First-principles data

* rhombohedral InAlTe3 in R3m: DFT-r2SCAN (remark: doubtful: it includes the strain energy of another functional's geometry) formation energy -0.4 eV atom⁻¹
* MgAg2SiSSe3 in Cm: r²SCAN+SOC (remark: doubtful: it includes the strain energy of another functional's geometry) formation energy -0.6 eV atom⁻¹
* ScMnFe4 in F-43m: DFT-PBEsol formation energy -0.1 eV atom⁻¹
* cubic CaAg2In in Fm-3m: DFT-r2SCAN formation energy -0.3 eV atom⁻¹
* In3Bi3Te5Se in Cm: DFT-HSE06 formation energy -0.3 eV atom⁻¹
* Ta3Nb3In2 in I4mm: DFT-r2SCAN formation energy -0.1 eV atom⁻¹
* monoclinic ordered Hf0.8Zr0.2S1.6Te0.4 in C2/m, free-standing 2D crystal, 1 layer: rVV10 formation energy -1.4 eV atom⁻¹
* monoclinic InVO4 in C2/m: DFT-HSE06 (remark: doubtful: it includes the strain energy of another functional's geometry) formation energy -2.1 eV atom⁻¹
* monoclinic TiNiCu2 in P2_1/m: SevenNet-0 (machine-learned potential) (remark: doubtful: it relaxed to a cell whose proportions differ from the given one's by over 8%) formation energy -0.2 eV atom⁻¹
* triclinic Cu3AgN4C4O4 in P-1: rev-vdW-DF2 formation energy 0.3 eV atom⁻¹
* monoclinic ZrNbTe4 in C2/m, free-standing 2D crystal, 1 layer: HSE06+D3(BJ) (remark: doubtful: it includes the strain energy of another functional's geometry) formation energy -0.5 eV atom⁻¹
* BaPdGa in P213: r²SCAN+SOC (remark: doubtful: it includes the strain energy of another functional's geometry) formation energy -0.7 eV atom⁻¹